[PBEsol] trigonal WCr3Al2C2(11-20) (space group P3m1, #156), 5.7 Å thick film: electronic density of states near the Fermi level (within about 0.2 eV) = 0.805 states/eV per atom, spin polarisation near the Fermi level = 22.28 %, largest atomic spin magnetic moment = 1.839 μB
[HSE06] trigonal CsMnBiCl6(11-20) (space group P312, #149), 13.7 Å thick film: mean nearest-neighbour distance = 2.614 Å, film thickness measured between the outermost atomic centers = 13.28 Å, min. internuclear distance = 2.292 Å
[rev-vdW-DF2] monoclinic PtPd3Te8 (space group C2/m, #12), Te-site P (site 2 of 3), 1 of 24 replaced: electronic density of states near the Fermi level (within about 0.4 eV) = 0.444 states/eV per atom
[r2SCAN] tetragonal MgLa2CBi (space group P4/mmm, #123): electronic density of states near the Fermi level (within about 0.4 eV) = 0.426 states/eV per atom
[PBEsol] V2CuAl (space group P4/mmm), Ag substituting for Cu, 1 in 8: ΔE_sub = 0.7 eV
[r2SCAN+D3(BJ)] monoclinic Sb6SSe3Te5 (space group Cm, #8), two-dimensional structure, 1 ML: formation enthalpy = -0.1 eV atom⁻¹
[LDA] rhombohedral Ga7Te10 (space group R32, #155), Te-site Al (site 1 of 5), 1 of 20 replaced (remark: doubtful: it includes the strain energy of another functional's geometry): ΔE_sub = 1.9 eV
[SevenNet-l3i5 (machine-learned potential)] rock-salt zirconium nitride(001) (space group Fm-3m, #225), 9.1 Å thick film: E_surf = 1.2 J m-2